Task: estimate the revPBE+D3(BJ) result for β-Sn3N4 (P63/m) (-3% biaxial strain in the (0001) plane, other dimensions held).
Answer: E_strained − E_unstrained 23.59 meV per atom and average of the two in-plane principal stresses (tension taken as positive) -7.964 GPa

Task: estimate the DFT-PBEsol result for a freestanding sheet of GeSnSe4.
Answer: avg. NN distance rNN 2.591 Å, vertical distance between the top and bottom atoms 3.123 Å, unit-cell parameter a 3.685 Å, unit cell dimension b 6.396 Å and average Ge-site bond length (6 nearest neighbors) 2.578 Å

Task: estimate the PBEsol+U result for Pb2HfTiO6 (No. 160) (remark: doubtful: it includes the strain energy of another functional's geometry).
Answer: energy difference ΔE with respect to the P4/mmm phase -25.67 meV per atom

Task: estimate the r2SCAN+rVV10 result for NiVAsO6 (No. 9).
Answer: largest local spin magnetic moment μ_spin 1.622 μB

Q: What does LAK give for NaFeSn2O6 (C2/c) (-0.8% biaxial strain in the (001) plane) (remark: not the ground state)?
A: The largest local spin magnetic moment μ_spin is 4.158 μB.

Task: estimate the DFT (r2SCAN) result for Ga3AlSb4 (No. 156).
Answer: volume per atom 29 Å^3/atom

Q: What does DFT-PBE give for MgGeN2 (No. 160) ((0001) in-plane biaxial strain of +2%)?
A: The strain perpendicular to the (0001) plane is -0.722 %.

Task: estimate the MACE-MPA-0 (machine-learned potential) result for Ge3Sn (No. 115) ((100) in-plane biaxial strain of +1%).
Answer: volume per atom 26 Å^3/atom

Q: What does DFT (r2SCAN) give for Pb3Hf3N8 (No. 44)?
A: The formation energy is -0.4 eV/atom.

Q: What does DFT (LDA) give for V2Co3Cu3 (No. 12) ([001] axis strained uniaxially by -1.5%)?
A: The average DOS within approximately ±0.2 eV of the Fermi level is 0.636 states/eV per atom.

Task: estimate the PW91 result for γ-Ge3N4 ([001] axis strained uniaxially by +1.5%).
Answer: calculated minimum direct energy gap 2.012 eV

Q: What does r2SCANh give for cubic perovskite BaTiO3?
A: The calculated minimum direct energy gap is 3.034 eV.
As measured, BaTiO3 (Pm-3m) has a band gap of 3.41 eV (thermal gap from high-temperature equilibrium conductivity (above 600 C), conductivity minimum vs PO2).